Calculated properties

According to DFT (PBEsol), a (110)-oriented Zr2N surface [P42/mnm, no. 136] has a WF of 3.37 eV.

According to r²SCAN+rVV10, Mg2TaN2 [P-3m1, no. 164] has a shear modulus G of 83 GPa and an E of 210 GPa.

According to r²SCAN+rVV10, CsDySb2Se5 [Pnma] has an enthalpy of formation of -1.08 eV/atom.

According to r2SCAN meta-GGA, MgZr3CN3 [Pm-3m] has a lowest plasma energy ħω_p over all polarisations of 4.57 eV, a plasma frequency anisotropy ωp,mid/ωp,max along the principal axes of 1, a planar-surface αs of 60 %, a visible light transmission (VLT) at 10 nm film thickness of 71 %, a Q_LSP (−ε′/ε″) at 633 nm of 0.00 and a 633 nm reflectivity of 16 %.

At the r²SCAN+rVV10 level, a (01-15)-oriented Ag2Te3 surface [R-3m, no. 166] shows a surface energy of 0.40 J/m2.

According to r²SCAN+rVV10, Ga2Se5 [P21212, no. 18] has an enthalpy of formation of -0.48 eV/atom.

According to r2SCAN meta-GGA, a (702)-oriented CuAl2Si2As5 surface [P1, no. 1] (remark: may be polar) has a surface energy of 0.83 J/m2.

According to DFT (PBEsol), SiTeSe [I212121, no. 24] (carriers: holes, per-atom: 0.1) has a Tc at a hole doping level of 0.1 per atom of 2.5 K, a superconducting critical temperature Tc at a hole doping of 0.1 per atom (anisotropic theory) of 2.7 K, an EPC constant λ for p-type doping of 0.1 holes/atom of 0.73 and an electron-phonon-coupling-weighted log-average phonon energy at a hole concentration of 0.1 per atom of 6.4 meV.

According to r²SCAN+rVV10, CsGa5Sb6 [Pnn2] has a net spin moment of 0.00 μ_B/atom.

At the r2SCAN meta-GGA level, BaZnGa [P-6m2, no. 187] shows a shear modulus G of 14 GPa and an E of 38 GPa.

At the optB86b-vdW level, PbLa2Te4 [I-42d, no. 122] shows a crystallographic density Dx of 7.29 g/cm³ and an energy relative to the most stable decomposition products of 19 meV per atom.

According to DFT (PBEsol), Ru2Ir [P63/mmc] has a shear modulus G of 213 GPa and an E of 535 GPa.

According to r2SCAN meta-GGA, Ti3CN [C2/m] (spin-orbit: if heavy) has an electrical resistivity due to phonon scattering at 300 K in the direction of highest conductivity (r²SCAN plus any spin-orbit coupling correction) of 21.34 μΩ·cm, a ratio of worst-direction to best-direction resistivity in r2SCAN, after any SOC correction of 2.44, an electron-phonon resistivity at 77 K in the Ziman approximation of 1.67 μΩ·cm, a temperature coefficient of the phonon-limited resistivity at 300 K (r2SCAN, with any spin-orbit correction) of 0.477 % per K, an electron transport relaxation time τtr at 300 K (Drude model, r2SCAN, incl. any SOC correction) of 24.3 fs and a plasma frequency (r2SCAN, with any SOC correction) of 2.53 eV.

According to r2SCAN meta-GGA, a (10-10)-oriented ZrNb3O6 surface [P6322, no. 182] has a surface energy of 1.49 J/m2.

According to r2SCAN meta-GGA, GaSn2VO6 [R3] (remark: the magnetic order is undecided) has a largest atomic magnetic moment of 1.54 μB, a magnetization of 0.20 T and a lowest energy among non-FM spin configurations, referenced to FM of 0.0 meV per magnetic atom.

According to r2SCAN meta-GGA, DyCuAl3 [I4mm, no. 107] has a 300 K resistivity of 8-nm-wide square nanowires calculated with the r²SCAN functional of 34.7 μΩ·cm.

According to HSE06 hybrid DFT, Cu2AuVSe4 [P-42m, no. 111] has a calculated smallest valence-to-conduction band separation at the same k-point of 1.76 eV.

According to r2SCAN meta-GGA, Rb3Bi4O12 [Im-3m, no. 229] has a majority-minus-minority spin polarisation of the current of 4 %, a minimum directional plasma frequency of 2.36 eV, a largest principal value of the plasma frequency tensor of 2.36 eV, a ρλ figure of merit of 32.7 10⁻¹⁶ Ω m², a resistivity times electron mean free path along the axis where the product is smallest of 32.7 10⁻¹⁶ Ω m² and a ρλ figure of merit along the least favorable axis of 32.7 10⁻¹⁶ Ω m².

According to Boltzmann equation in r²SCAN, with Hg's mass set to 112.4, ordered Hg0.5Cd0.5Te [I-42d, no. 122] (temperature: 300, mass of: Hg, mass: 112.4) has a Tr(κph)/3 at T = 300 K from the phonon Boltzmann equation at the r2SCAN level, with one atomic species assigned a different mass of 1.27 W/(m·K), a phonon thermal conductivity κph in the highest-κ direction at 300 K, from the Boltzmann equation with r2SCAN and a modified mass for one element of 1.40 W/(m·K), a κ_lat along the lowest-conductivity axis (T = 300 K, BTE, r²SCAN, mass of one atomic species changed) of 1.21 W/(m·K), a ratio of maximum to minimum directional lattice thermal conductivity at 300 K from the Boltzmann transport equation with r2SCAN and an altered atomic mass for one element of 1.16, a r2SCAN BTE isotope-pure κph at T = 300 K, averaged over directions, with one element assigned a different mass of 1.27 W/(m·K) and a mean relative phonon linewidth at 300 K (BTE, r2SCAN, one element's mass changed) of 6.18 %.

At the r²SCAN+rVV10 level, TaOI3 [P21/m] shows a net spin moment of 0.00 μ_B/atom.

At the r²SCAN+rVV10 level, Ag2CdP8 [P21/c, no. 14] shows a crystallographic density Dx of 4.47 g/cm³, an energy relative to the most stable decomposition products of 5 meV per atom and an energy of cohesion of 3.36 eV/atom.

At the r2SCAN meta-GGA level, Ta3MoC4 [Pm-3m, no. 221] shows a net spin moment of 0.00 μ_B/atom.

At the HSE06 hybrid DFT level, Tl2Sr2O5 [Cmc21, no. 36] shows a BTE-calculated a-axis lattice thermal conductivity κL at T = 300 K at the HSE06 level of 2.16 W/(m·K), a lattice thermal conductivity along the b axis at 300 K from the Boltzmann transport equation with HSE06 of 1.48 W/(m·K), a HSE06 lattice thermal conductivity κ_lat in the c direction at 300 K from the phonon Boltzmann equation of 1.36 W/(m·K), a HSE06 BTE mean free path Λ50 at 50% thermal conductivity accumulation at 300 K of 6.6 nm, a direction-averaged LTC in the isotopically pure limit at 300 K (phonon BTE at the HSE06 level) of 1.67 W/(m·K) and a relative weight of the four-phonon channel in the scattering of phonons that carry heat, from HSE06-based Boltzmann transport at 300 K of 24.0 %.

At the PBEsol with the coupling to phonons level, ZrNbC2 [P4/nmm, no. 129] shows a Sommerfeld coefficient of 5.47 mJ/(mol K²).

At the r2SCAN meta-GGA level, a (230)-oriented BeAl3As3Se surface [Pmn21, no. 31] shows a surface energy of 0.60 J/m2.

At the HSEsol level, MgS [F-43m] shows a calculated bandgap energy of 4.45 eV.

At the r2SCAN meta-GGA level, CsV4S8 [C2] shows an enthalpy of formation of -1.18 eV/atom.

At the r2SCAN meta-GGA level, LiMo3N4 [Pc] shows an enthalpy of formation of -0.70 eV/atom.

According to r2SCAN meta-GGA, BaRu3O6 [Cmcm, no. 63] has a compression modulus of 100 GPa.

According to r2SCAN meta-GGA, LiCuFeSnS4 [I-4, no. 82] has a largest atomic magnetic moment of 3.26 μB, a magnetization of 0.00 T and a lowest energy among non-FM spin configurations, referenced to FM of -9 meV per magnetic atom.

At the r²SCAN+U level, SrMn(CO3)2 [P-31c, no. 163] shows a lowest optical phonon frequency of 74 cm-1.

At the r2SCAN meta-GGA level, NbAl6 [R-3] shows a net spin moment of 0.00 μ_B/atom.